| Formula | Space group | System | Theory | Remark | Result |
|---|---|---|---|---|---|
| tantalum(IV) carbide (TaC) | #225 | free-standing (110) slab, 1.11 nm thick,, 7-layer slab at 300 K, current in the [11̄0] direction | PBEsol + non-self-consistent spin-orbit coupling on rescaled r2SCAN geometries | not checked against measurements | Sharvin conductance per width GSh/W at a Fermi-level offset of -0.2 eV 8.19 G₀/nm; Sharvin conductance per width GSh/W at a Fermi-level offset of -0.1 eV 7.21 G₀/nm; Sharvin conductance per width GSh/W at a Fermi-level offset of +0.1 eV 8.16 G₀/nm; Sharvin conductance per width GSh/W at a Fermi-level offset of +0.2 eV 8.22 G₀/nm |
| initially bare Al(100), then modified (added F: 0.8 per nm²) | - | recoil ejection of Al from the surface, kick along the outward normal to the Al atom, which has 8 Al-Al and 1 Al-F bonds to the surface and lies 1.16 Å below the highest atom, 1.27 nm² cell at 0 K, one trajectory after a recoil of 4.996 eV | r2SCAN molecular dynamics | - | normal translational energy En of Al at time 9 fs 4.30 eV; normal translational energy En of Al at time 19.08 fs 3.37 eV; normal translational energy En of Al at time 29.83 fs 2.95 eV; normal translational energy En of Al at time 41.45 fs 2.55 eV; normal translational energy En of Al at time 51.93 fs 2.16 eV; normal translational energy En of Al at time 65.77 fs 1.66 eV |
| GaAs(110) (clean surface) | - | O atom (bonded to C) of intact adsorbed CO, at a coverage of 0.74/nm² | HSE06 ΔSCF on r2SCAN+rVV10 geometries | its lab check passed, but had no case like this; less sure, as electrons probably drifted into a level that the hole pulls down | O 1s core-level binding energy (CLBE, from the surface's pre-adsorption vacuum level, aligned to one measured peak) 539.50 eV |
| gas-phase reaction CoCp2 + Si(NH2)4 → Co(NH2)Cp + Si(NH2)3(cyclo[CHCHCHCHCH]) | - | second reactant: a molecular model of an amino group; surface modeled: silicon nitride | transition-state theory with Eckart tunneling on r2SCAN-D4//ωB97X-D3(BJ) | not checked against measurements; another of the model's groups binds in the highest saddle, which may lie too low; needs a change of spin, so may be far slower; a path in another spin may be far faster | log10 of the second-order rate constant (cm^3 molecule^-1 s^-1) for the S = 3/2 pathway at 100 °C in the infinite-pressure limit -37.7; log10 of the second-order rate constant (cm^3 molecule^-1 s^-1) for the S = 3/2 pathway at 200 °C in the infinite-pressure limit -32.9; log10 of the second-order rate constant (cm^3 molecule^-1 s^-1) for the S = 3/2 pathway at 300 °C in the infinite-pressure limit -29.8; log10 of the second-order rate constant (cm^3 molecule^-1 s^-1) for the S = 3/2 pathway at 400 °C in the infinite-pressure limit -27.6 |